DFT results

MgGe2Si6Se2 (P-3m1) by r2SCAN+rVV10 → mean surface energy of the equilibrium morphology 1.27 J/m^2, surface area fraction of the dominant form on the equilibrium crystal shape 33 %, equilibrium crystal shape (ECS) flatness 1, elongation ratio of the Wulff shape 1.21, sphericity of the Wulff shape 0.95, ΔE_f (5 nm particle) -0.105 eV/atom
KAlSi (P63/mmc) by r²SCAN → density 1.84 g/cc, decomposition energy ΔE_d (compound minus competing phases) 47 meV atom⁻¹, cohesive energy of the solid 3.14 eV/atom
Li2PdS (F-43m) by HSE06 with spin-orbit coupling → difference between the direct and fundamental band gaps (HSE06+SOC) 0.00 eV, HSE06 energy gap without minus with spin-orbit interaction 0.09 eV
VPO2F6 (P1) by r2SCAN+rVV10 → atomic volume 12 Å3/atom
LiPdBi (P63/mmc) by r2SCAN+rVV10 → atomic volume 19 Å3/atom
Th2CuAl (Amm2) by r²SCAN (remark: the magnetic order is undecided) → largest atom-resolved magnetic moment 0.12 μ_B, magnetic polarization J 0.07 T, abs(P(E_F)) 17 %, energy change from FM to the most stable non-FM ordering 0.0 meV per magnetic atom
Co5SiB2 (I4/mcm), (105) surface by r²SCAN → specific surface energy 2.5 J/m^2
Ni9Co2O12 (C2/m) by r2SCAN+U → formation energy per atom -1.2 eV/atom
Sr8Al12SnO24 (Pm-3m) by r²SCAN → atomic volume 19 Å3/atom
KPt3Ga2 (P6/mmm) by r²SCAN → atomic volume 18 Å3/atom
CoCu2In3 (Cmmm), (010) surface plane by r²SCAN → specific surface energy 1.1 J/m^2
ZnSnP2 (Cm) by r²SCAN → density 4.52 g/cc, decomposition energy ΔE_d (compound minus competing phases) 18 meV atom⁻¹, cohesive energy of the solid 3.13 eV/atom [experimental value: ZnSnP2 (chalcopyrite, I-42d): density = 4.527 g/cm³ (X-ray)]